Calculated properties

Within PBE, CsKNa2Au4 [Pmmm] (2 + 2 superlattice) is found to have a mean interatomic distance between potassium and its 14 nearest neighbouring atoms of 3.669 Å.